With DFT-r2SCAN, we obtain for Sc on Hf's site next to Sn on Hf's site in monoclinic HfO2 (P21/c) (charge -1) (remark: such values missed their lab check) an initial-state O 1s BE shift vs. the perfect crystal (avg. of 2 atoms, 3.0 Å from defect center) of -0.43 eV, an initial-state O 1s BE shift vs. pristine bulk (one atom, 3.2 Å from defect center) of -0.06 eV, an initial-state chemical shift of the oxygen 1s binding energy, referenced to the perfect host, for the atom with the 3rd highest value among 3 distinct kinds located 3.9 Å from the centre of the defect of -0.48 eV, an initial-state O 1s core-level binding energy shift relative to the pristine crystal for an atom 3.9 Å from the defect center (2nd highest value among 3 inequivalent site types at that distance) of -0.13 eV, an O 1s binding energy shift from the defect-free crystal in the initial-state approximation, for one atom 3.9 Å from the defect centre (highest value of 3 site types at this distance) of -0.07 eV and an initial-state O 1s BE shift vs. pristine bulk (one atom, 4.1 Å from defect center) of -0.41 eV.